HP1-SiS2 (space group P21/c); HSE06+D3; calculated Eg 4.32 eV
Hf2TiGe (space group Cmcm); PBEsol+DMFT; calculated Eg 0.00 eV
Zr4N5 (space group C2/m); GGA-PBEsol; calculated Eg 0.00 eV
NaPrRuH₆ (space group P4₂/mmc); HSE (remark: doubtful); calculated Eg 3.36 eV
Sc₂CuGe₃ (space group P6̄m2); HSE; calculated Eg 0.00 eV
ThTeF2 (space group Pmmn); WC; calculated Eg 1.25 eV
MoPO₅ (space group C2/c), at 4 GPa; HSE; calculated Eg 0.64 eV
C12F8N4O2 (space group C2/m); r2SCAN+D3(BJ); calculated Eg 1.35 eV
CuIn₄ScO₈ (space group F4̄3m); r²SCAN; calculated Eg 0.00 eV
Y₃GaSe₄S₂ (space group P1), +1.2% biaxial strain in the (001) plane; GGA-PBEsol; calculated Eg 1.40 eV
InBi₂Se₄ (space group R3̄m); optB88-vdW; calculated Eg 0.00 eV
CoRh₃Sb₄P₄ (space group P1); r2SCANh; calculated Eg 0.79 eV
MgCu₂ZnO₄ (space group Pmm2), Pmm2 order with 33% unlike pairs; r²SCAN; calculated Eg 0.00 eV
In₂Ga₄TeS₃Se₂ (space group Cm), +1.5% shear strain between [010] and [001]; HSE06+D3; calculated Eg 1.98 eV
NaLiSc₂S₄ (space group P3m1), at 16 GPa; GW (G0W0@r2SCAN); calculated Eg 2.48 eV
Fe₆GaCd (space group P4/mmm); optB86b-vdW; calculated Eg 0.00 eV
RbNa₂P (space group Pmmn); r²SCAN; calculated Eg 0.64 eV
TiNb2Mo3 (space group Cmmm), +0.75% biaxial strain in the (010) plane; PBEsol+DMFT; calculated Eg 0.00 eV
Pb5Bi2OSe (space group P4/mmm), on the lattice of Ba5Bi2OSe; AM05; calculated Eg 0.00 eV
Mg₂CdI₆ (space group C2/m), at 4 GPa; DSH; calculated Eg 3.89 eV
SrPbF₆ (space group R3̄); DD-PBE0; calculated Eg 6.78 eV
Cr₂TaNbC₄ (space group R3̄m), R-3m order with 40% unlike pairs; GAM; calculated Eg 0.00 eV
Ta2Co (space group I4/mcm), +1.6% uniaxial strain along [001]; GGA-PBEsol; calculated Eg 0.00 eV; vs experimental value: unstrained Ta2Co (C16, I4/mcm): band gap 0 eV (a metal, no gap)
Nb₂WCo₄Pt (space group Pmmm); TM; calculated Eg 0.00 eV